Calculated properties

When Fm-3m BaF2(110) on Pnma PbBr2(100) is calculated with r2SCAN+rVV10 with HSE06 band edges, the valence band offset of the film with respect to the substrate is -0.369 eV and the conduction band offset of the film with respect to the substrate is 4.95 eV.
When InAs/In0.1875Al0.8125As0.5625Sb0.4375 on InP(001) is calculated with HSE06 with spin–orbit coupling, the conduction band offset of the second layer with respect to the first layer is 1.14 eV, the valence band offset of the first layer with respect to the second layer is 0.0931 eV, the computed energy gap of the first layer is 0.319 eV and the computed energy gap of the second layer is 1.55 eV.
We ran r2SCAN+rVV10 on hexagonal GaN (11-20) deposited on ZnSe (110) and found that its separation work is 0.869 J/m^2, its minimum interfacial distance is 1.96 Å and its interfacial dipole is -0.307 eV.
When ThN (100) deposited on SrO (100) is calculated with r2SCAN+rVV10 (remark: this method failed a lab check: work of separation), the separation work is 2.05 J/m^2.
When Rh(001) on LaScO3(100) (orthorhombic perovskite structure) is calculated with r2SCAN+rVV10 with HSE06 band edges, the n-type Schottky barrier is 2.64 eV.
When a cubic CdS (110)/Ba4Ta2O9 (10-10) heterostructure is calculated with r2SCAN+rVV10 with HSE06 band edges, the valence band offset of the film with respect to the substrate is -0.117 eV and the conduction band offset of the film with respect to the substrate is -3.61 eV.
We ran r2SCAN+rVV10 on Sn(100) on Ta-ended Ta2AlC(0001) (211 MAX structure) and found that its ideal work of separation (W_sep) is 3.28 J/m^2, its Wad (capped at 2γ_metal) is 1.19 J/m^2, its wetting angle θ is 0 degrees and its interface spacing is 2.35 Å.
We ran vdW-DF-cx on Mg2Zr2N [P-3m1] and found that its energy released on reaction with solid magnesium is 0.00 eV per Mg atom.
When Au (111) deposited on LiNbO3 (11-20) is calculated with r2SCAN+rVV10 (remark: this method failed a lab check: work of separation), the separation work is 0.523 J/m^2.
When Sr in Al at 850 K is calculated with r2SCAN, the free energy change per solute atom on segregation from the bulk to grain boundaries is -1.52 eV, the grain boundary segregation energy for the lowest-energy site is -2.55 eV and the misfit volume ΔV is 25.8 Å^3.
We ran r2SCAN on HoPtAl2 [Cmcm] (remark: 4f levels left out) and found that its computed energy gap is 0.0 eV.
We ran r2SCAN on WMoC2 [P-6m2] (partner: Ni(001)) and found that its r²SCAN adhesion energy per unit area on nickel (001) is 4.71 J/m^2.
We ran r2SCAN on YB2C4 [P3_121, #152] and found that its ρ_calc is 3.43 g/cm^3, its atomization energy per atom is 7.02 eV/atom and its electronic DOS g(EF) is 0.174 per eV per atom.
When the ScAl3 (100)/NaBr (100) contact is calculated with r2SCAN+rVV10 with HSE06 band edges (remark: this method failed a lab check: a barrier's change between two metals on one substrate), the n-type Schottky barrier is 0.817 eV and the p-type Schottky barrier is 4.52 eV.
When CdF2 (110) deposited on CdTe (110) is calculated with r2SCAN+rVV10, the separation work is 0.553 J/m^2, the minimum interfacial distance is 2.19 Å and the interfacial dipole is -0.602 eV.
When Fm-3m Cu(111) on P-3m1 MgCl2(0001), fit 2 is calculated with r2SCAN+rVV10 with HSE06 band edges (remark: this method failed a lab check: a barrier's change between two metals on one substrate), the n-type Schottky barrier is 2.53 eV and the p-type Schottky barrier is 4.47 eV.